DFT results

Task: estimate the ωB97X-D3(BJ) result for an intermediate in the gas-phase ligand-exchange reaction TaI5 + BCl3 → TaClI4 + BCl2I (spin singlet, original and newly formed bonds coexisting).
Answer: entropy at 298 K and 1 bar relative to the separated reactants -161.5 J/(mol K) and total Hirshfeld charge on the first reactant's atoms 0.18 e

Q: What does ωB97X-D3(BJ) give for the product complex of the gas-phase ligand exchange Sb(N(CH3)2)3 + AlCl3 → Sb(N(CH3)2)2Cl + Al(N(CH3)2)Cl2 (multiplicity: singlet)?
A: The entropy at 298 K and 1 bar relative to the separated reactants is -203.2 J/(mol K), the N-Al distance (additional bond between the two reactants) is 1.94 Å, the N-Al Mayer bond order (additional bond between the two reactants) is 0.68 and the total Hirshfeld charge on the first reactant's atoms is 0.32 e.

Task: estimate the ωB97X-D3(BJ) result for the product complex in the Zn(SiCl3)(C2H5) + SiCl3CH2CH3 silylation channel of the gas-phase Zn(C2H5)2 + Si2Cl6 reaction (multiplicity: singlet).
Answer: entropy at 298 K and 1 bar relative to the separated reactants -170.6 J/(mol K) and total Hirshfeld charge on the first reactant's atoms 0.10 e

Task: estimate the ωB97X-D3(BJ) result for an intermediate in the gas-phase ligand-exchange reaction CoCl2 + Zn(C2H5)2 → Co(C2H5)Cl + Zn(C2H5)Cl (quartet, with both the old and the new bonds).
Answer: entropy at 298 K and 1 bar relative to the separated reactants -151.0 J/(mol K), Co-Zn distance (additional bond between the two reactants) 2.61 Å, Co-Zn Mayer bond order (additional bond between the two reactants) 0.17, total Hirshfeld charge on the first reactant's atoms -0.17 e and net spin population on the first reactant's atoms 2.86